First-principles data

With optB88-vdW, we obtain for W6PbGe2P3 (Cmm2, no. 35) (remark: doubtful: it includes the strain energy of another functional's geometry) a mixing energy relative to W2GeP and W2PbP in the P4mm structure of 67.26 meV per atom.